zinc-blende InP (F-43m), N on P's site next to P on In's site / HSE06 / transition level above valence band (+2/0): 0.63 eV / transition level below conduction band (+2/0): 0.72 eV